First-principles data

Crystal  Space group  Theory  Result
RaHgAs2O7  P-1  r2SCAN  EFG V$_{zz}$ (Hg) -32.3 ×10²¹ V/m²; Hg quadrupolar asymmetry parameter η$_Q$ 0.88; Hg NQCC (absolute value) 302 MHz; highest-frequency Hg NQR line 169 MHz
ScTiIr  Pnma  r2SCAN  EFG V$_{zz}$ (Ir) 28.8 ×10²¹ V/m²; Ir quadrupolar asymmetry parameter η$_Q$ 0.36; Ir NQCC (absolute value) 569 MHz; highest-frequency Ir NQR line 290 MHz
Nb$_5$Mo$_4$Au  P4/mmm  r2SCAN  EFG V$_{zz}$ (Au) -12.9 ×10²¹ V/m²; Au quadrupolar asymmetry parameter η$_Q$ 0.00; Au NQCC (absolute value) 171 MHz; highest-frequency Au NQR line 85.6 MHz
NiPd$_8$Ga$_2$  C2/m  r2SCAN  EFG V$_{zz}$ (Ni) -6.84 ×10²¹ V/m²; Ni quadrupolar asymmetry parameter η$_Q$ 0.05; Ni NQCC (absolute value) 26.8 MHz; highest-frequency Ni NQR line 13.4 MHz; EFG V$_{zz}$ (Ga) -3.75 ×10²¹ V/m²; Ga quadrupolar asymmetry parameter η$_Q$ 0.76